Simulation summary

Q: What does r2SCAN-L give for ZnTaPt2 in Pmm2, no. 25?
A: The ΔEf is -0.50 eV atom⁻¹.

Q: What does WC give for CoAl2 in Fm-3m, no. 225?
A: The D(E) averaged from about 0.2 eV below to about 0.2 eV above EF is 0.627 states/eV per atom and the average vF is 5.663 10⁵ m/s.

Q: What does HSE06+D3(BJ) give for Ti3SSe5 in P3m1, no. 156?
A: The volume is 19.8 Å3/atom.

Task: estimate the GGA-PBEsol result for MgScAu2 in P4/mmm, no. 123 (remark: without LO-TO splitting).
Answer: top zone-centre optical mode 261 1/cm

Q: What does vdW-DF3-opt2 give for InGa4N4Sb in R3m (remark: doubtful)?
A: The D(E) averaged from about 0.2 eV below to about 0.2 eV above EF is 0.148 states/eV per atom.

Task: estimate the r²SCAN result for La2AuAg3 in Pmm2, no. 25.
Answer: lowest zone-center optical phonon frequency (negative if imaginary) 50.79 1/cm

Task: estimate the HSE result for ZnTiIrGa in F-43m, no. 216 (with the lattice vectors of MgTiIrGa).
Answer: calculated band-gap energy 0.62 eV

Task: estimate the LDA+U result for DyTi2Co2 in I4/mmm, no. 139.
Answer: D(E) averaged from about 0.2 eV below to about 0.2 eV above EF 0.851 states/eV per atom, spin polarisation of the electronic states near the Fermi level -6.59 % and maximum local spin moment 5.001 μB

Q: What does PET-OMAD-S+D3(BJ) (machine-learned potential) give for Ag2HgSnSeS3 in Cm, no. 8?
A: The ΔEf is -0.24 eV atom⁻¹.

Task: estimate the HSE result for V6AgNi in Pm-3, no. 200.
Answer: calculated band-gap energy 0.00 eV

Q: What does HSE give for NiIn in P6_3/mmc, no. 194?
A: The volume is 17.3 Å3/atom.

Q: What does optB88-vdW give for RbKAg2Te2 in P-3m1, no. 164?
A: The volume is 33.1 Å3/atom.